Calculated properties

Task: estimate the DFT-HSE06 result for a CoNi$_5$(0 1 0) slab in Cmmm, orthorhombic (10.4 Å film) (remark: doubtful: the run may have ended in a false, metastable or unconverged electronic or spin state).
Answer: work function 4.39 eV

Task: estimate the DFT-r2SCAN result for CaIrAl3Ga3 in P4mm.
Answer: ρ 5.775 g/cm³, mean nearest-neighbour (NN) spacing 2.594 Å, lattice parameter along the a axis 4.227 Å, c lattice constant 8.407 Å, average nearest-neighbor distance around Ga (CN = 5) 2.630 Å and average nearest-neighbor distance around Al (CN = 5) 2.608 Å

Q: What does HSEsol give for the (0 0 1) facet of cobalt phosphoselenide (CoPSe) in P2$_1$3, cubic (8.3 Å film)?
A: The CBM depth below vacuum is 4.65 eV.

Q: What does r2SCAN+D3(BJ)-ATM give for a neutral H$_{i}$ center in MgBiO$_3$ in R-3, rhombohedral (70-atom cell)?
A: The computed largest gap near E$_F$ is 0.697 eV and the computed energy separation between the highest filled and lowest empty states is 0.000 eV.

Task: estimate the r2SCAN+D3(BJ)+SOC result for a Sc$_2$PAs(11-20) slab in R-3m, rhombohedral (9.4 Å film) (remark: doubtful: it includes the strain energy of another functional's geometry).
Answer: E$_{surf}$ 1.85 J/m2

Task: estimate the DFT-HSE06 result for a Si$_{B}$ center (site 5 of 5) in kurgantaite (SrCaH$_2$B$_5$O$_{10}$Cl) (1 in 10) (remark: doubtful: a hybrid seldom loses a moment, so this one has probably kept a false state from its start).
Answer: computed largest gap near E$_F$ 4.891 eV, computed energy separation between the highest filled and lowest empty states 0.000 eV, net spin magnetic moment per cell 0.000 μB and maximum site-projected spin moment 0.000 μB

Task: estimate the PET-OMAD-S (machine-learned potential) result for LuTeH in P-6m2.
Answer: modulus of rigidity (Hill average) 42.69 GPa, polycrystalline Young's modulus (Hill) 105.9 GPa, elastic constant C$_{11}$ 116.1 GPa, elastic constant C$_{12}$ 56.94 GPa, elastic constant C$_{13}$ 36.74 GPa and elastic constant C$_{33}$ 119.7 GPa

Q: What does DFT-PBEsol give for a neutral V$_{B}$ center (site 2 of 2) in mercury tetraborate (HgB$_4$O$_7$) in Pmn2$_1$, orthorhombic (48-atom cell)?
A: The computed largest gap near E$_F$ is 1.295 eV and the computed energy separation between the highest filled and lowest empty states is 0.000 eV.

Q: What does r2SCAN+rVV10 give for a neutral O vacancy in LaOH in F-43m (24-atom cell, from the pure elements)?
A: The formation enthalpy is 6.80 eV.

Task: estimate the DFT-HSE06 result for Mg$_3$PdAl$_3$SnGe in P-6, hexagonal.
Answer: cell volume per atom 18.8 Å³ per atom

Q: What does EAM (force field) give for CoCu8 in I4/mmm?
A: The cell volume per atom is 11.8 Å³ per atom.

Q: What does MACE-MPA-0+D3(BJ) (machine-learned potential) give for SnGeBi4Te8 in Cm?
A: The modulus of rigidity (Hill average) is 16.52 GPa, the polycrystalline Young's modulus (Hill) is 43.59 GPa and the ν$_H$ is 0.320.

Task: estimate the DFT-HSE06 result for the (10-11) facet of magnesium hafnate (MgHfO$_3$) in R-3, rhombohedral (13.1 Å film).
Answer: computed min. direct gap 5.461 eV

Task: estimate the DFT (LDA) result for D022 MoNi3 in I4/mmm.
Answer: N(E) within ~0.4 eV of E$_F$ 0.791 states/eV per atom

Q: What does DFT-HSE06 give for CsCl-type CoSi in Pm-3m?
A: The N(E) within ~0.4 eV of E$_F$ is 0.103 states/eV per atom, the near-E$_F$ spin polarization is 44.64 % and the maximum site-projected spin moment is 1.078 μB.

Q: What does DFT-HSE06 give for the (110) surface of Y4RuCu3 in P4/mmm (12.0 Å film)?
A: The work function is 3.35 eV.